Calculated properties

a-InGaZnO₄ at a low density of 5.24 g/cm³, In atom (bonded to 6 O; 2.88 Å from the defect) at interstitial H (charge -1; as a hydroxyl; nearest metals Ga at 2.4 Å, Zn at 2.8 Å, In at 2.9 Å, Ga at 3.0 Å and Ga at 3.2 Å) by r²SCAN (remark: such values missed their lab check, which had only other elements; a learned potential made the glass; it may ionize in a larger cell; metals trap two of the electrons, and in HSE06 such forms are almost never as stable as charge +1; includes a lasting rearrangement of the glass) -> ¹¹⁵In quadrupolar coupling constant C_Q 247 MHz, ηQ 0.59